First-principles data

Calculations on Ag<sub>7</sub>AuGa<sub>2</sub>Sb [Cm, no. 8] with HSE06 hybrid DFT yield a density of states within about 0.4 eV of the Fermi energy of 0.262 states/eV per atom.
Calculations on SrPt<sub>3</sub>Si<sub>2</sub> [P6/mmm, no. 191] with DFT-LDA yield a density of states within about 0.4 eV of the Fermi energy of 0.454 states/eV per atom.
With optB86b-vdW, we obtain for Hf<sub>7</sub>C<sub>3</sub> [R-3m, no. 166] a density of states within about 0.4 eV of the Fermi energy of 0.612 states/eV per atom.
Calculations on Pb substituting for Si (4-fold site) in CaNiSi2 [C2/c] (1 in 16) with r2SCAN+rVV10+SOC yield a density of states within about 0.4 eV of the Fermi energy of 0.394 states/eV per atom.
With DFT (PBEsol), we obtain for a substitutional platinum impurity at the rhodium site (Pt<sub>Rh</sub>) (site 2 of 5) in CrFeRh<sub>14</sub> [P4/mmm, no. 123] (1 out of 28) a density of states within about 0.4 eV of the Fermi energy of 1.228 states/eV per atom, a spin polarisation near the Fermi level of 7.78 %, a total spin moment per cell of 6.911 Bohr magnetons and a largest single-site spin moment (m<sub>max</sub>) of 2.808 Bohr magnetons.
Calculations on a substitutional manganese impurity at the titanium site (Mn<sub>Ti</sub>) in TiNbSi<sub>2</sub>As<sub>2</sub> [P4mm, no. 99] (1 out of 4) with PBEsol+SOC yield a density of states within about 0.4 eV of the Fermi energy of 0.338 states/eV per atom, a total spin moment per cell of 1.399 Bohr magnetons, a largest single-site spin moment (m<sub>max</sub>) of 1.740 Bohr magnetons and a magnitude of the largest atomic orbital magnetic moment of 0.032 Bohr magnetons.
Calculations on Ca<sub>3</sub>CrN<sub>3</sub> [Cmcm, no. 63] with r2SCAN+rVV10 yield a density of states within about 0.4 eV of the Fermi energy of 0.138 states/eV per atom, a spin polarisation near the Fermi level of 63.15 % and a largest single-site spin moment (m<sub>max</sub>) of 0.777 Bohr magnetons.
Calculations on Nb<sub>6</sub>InS<sub>8</sub> [P3, no. 143] with HSEsol yield a density of states within about 0.4 eV of the Fermi energy of 0.178 states/eV per atom.